Simulation summary

r2SCAN+U run on B2GeMnO6 [R-3] finished: bulk elastic modulus = 168 GPa
HSE06 run on alpha-nitrogen(III) fluoride [Pnma] finished: calculated Eg = 9.11 eV
HSE06 run on silicon ditelluride (SiTe2) [I4_1/acd] finished: calculated Eg = 1.81 eV
a model fitted to full electron-phonon transport (PBEsol, on bands fitted to HSE06's) run on InGa3N4 [I-42m], carriers: electrons finished: maximum n-type power factor (direction-averaged, from a model fitted to full matrix elements) = 20 μW/(cm K²)
r²SCAN run on In4S3 [Pnnm] finished: net spin moment = 0.00 μB per atom
r2SCAN+rVV10 run on Bi2Li2Na2Sr [R-3m] finished: G = 22 GPa, Young's modulus = 51 GPa
Slack's formula on r2SCAN's elastic constants run on AlF6LiMg [P312] finished: lattice thermal conductivity estimated with the Slack equation at 300 K = 13.8 W m-1 K-1
Boltzmann equation in r2SCAN+U run on CdF6Fe2 [P4_2/mnm], temperature: 300, grain: 50 (remark: without scattering by spins) finished: κl,avg (300 K, phonon BTE, r2SCAN+U) = 3.38 W m-1 K-1, minimum over directions of the lattice thermal conductivity κl at 300 K from Boltzmann transport using r2SCAN with a Hubbard U correction = 3.22 W m-1 K-1, ratio of maximum to minimum directional lattice thermal conductivity at 300 K from the Boltzmann transport equation with r2SCAN+U = 1.15, orientationally averaged lattice contribution to the thermal conductivity for a crystallite size of 50 nm at 300 K (DFT+U, r2SCAN functional) = 2.5 W m-1 K-1
r²SCAN run on GeS2Sc3 [Immm] finished: mean atomic volume = 18.8 A^3/atom
r2SCAN+rVV10 run on Mg2O6SbTl [P-1] finished: E_form = -2.00 eV per atom
Meep, on r2SCAN run on CuHfSi [Pnma], gap: HSE06, wavelength: 248, period: 100, width: 30, height: 150 finished: wire-grid ER (248 nm) = 35.6 dB, wire-grid pass-axis transmission (248 nm) = 44 %
r²SCAN run on KO7Si2Ta [P4bm], (100) surface plane finished: ionisation energy = 4.84 eV
r²SCAN run on Al2O7Si2 [P-1] finished: G = 89 GPa, Young's modulus = 224 GPa
PBEsol run on As8Ga5InLi2Zn2 [Pmm2] finished: E_form = -0.34 eV per atom
HSE06+D3 run on C5H8ON2F4 [C2/c] finished: net spin moment = 0.00 μB per atom
r2SCAN+rVV10 run on Re2Os [P63/mmc], (0001) surface finished: workfunction = 5.20 eV